Li3Zn4In2AlS10 [P1], (141) surface by r2SCAN+rVV10 => surface energy σ 0.73 J/m^2